monoclinic ordered InTe₀.₅Se₀.₂₅S₀.₂₅ in Cm / PBEsol+D3 (remark: doubtful: it includes the strain energy of another functional's geometry) / ΔEf: -0.4 eV/atom
rhombohedral SnZnSeTe in R3m, neutral Te-on-Sn antisite (TeSn), supercell size: 28 atoms, reference: pure elements / DFT (LDA) (remark: doubtful: it includes the strain energy of another functional's geometry) / formation enthalpy: 1.2 eV
rhombohedral NiClBr in R3m, sheet, layer number N = 1 / PBE+D2 (remark: doubtful: it includes the strain energy of another functional's geometry) / ΔEf: -0.5 eV/atom
rhombohedral PbCdSeTe in R3m, (112̄0) slab, 8.5 Å thick / rev-vdW-DF2 / E_surf: 0.4 J/m²
triclinic LiH₄N₃C₃O₄ in P1̄ / RPBE+D3 (remark: doubtful: it includes the strain energy of another functional's geometry) / ΔEf: -0.8 eV/atom
rhombohedral ordered Sc₀.₅In₀.₅N in R3̄m, (101̄0) slab, 3.8 Å thick / DFT-PBEsol / E_surf: 1.8 J/m²
rhombohedral GeSb₂S₂Te₂ in R3m, sheet, thickness of 2 layers / rev-vdW-DF2 / mean nearest-neighbour (NN) spacing: 2.799 Å / thickness between the outermost atoms: 23.46 Å / avg. interlayer spacing: 13.09 Å
ordered Ga₀.₅Al₀.₅As, (11-20) film, around 10 Å thick, {110} surface in the parent cubic setting / PBE0@PBE / calculated minimum direct band gap: 2.358 eV
monoclinic TiGe₂O₆ in C2, (001) slab, 11.6 Å thick / r2SCAN+rVV10 / CBM depth below vacuum: 4.6 eV
orthorhombic GaAl₂As₃ in Imm2, (010) slab, 18.1 Å thick / DFT-PBEsol / mean nearest-neighbour (NN) spacing: 2.452 Å / slab thickness d between the centres of the outermost atoms: 16.59 Å / smallest interatomic separation: 2.430 Å
monoclinic ordered CoGe₀.₅Si₀.₅ in P2₁, (001) slab, 9.0 Å thick / AM05 / vacuum work function: 4.3 eV
hexagonal WO₃ in P6/mmm, (112̄0) slab, 12.3 Å thick / DFT-PBEsol / E_surf: 1.2 J/m²
TiP-type HfP in P63/mmc, (11-20) surface, 9.1 Å film / DFT-r2SCAN / calculated energy gap: 0.0 eV
tetragonal ordered Na₀.₆₂₅Li₀.₃₇₅F in I4/mmm / DFT-PBEsol / V/N: 11 A^3/atom
TiSi, (010) film, about 12 Å thick, with Zr for the outermost Ti / DFT-PBEsol / near-Fermi-level density of states (DOS, window half-width ≈ 0.2 eV): 0.676 states/eV per atom
orthorhombic TiNbGe₂ in Cmmm / MACE-MPA-0 (machine-learned potential) / min. optical phonon freq. at Γ (imag. as negative): -50.24 cm^-1